First-principles data

V2Ag3Au5 in Amm2 / DFT (r2SCAN) / average distance from Ag to its 12 nearest neighbors: 2.895 Å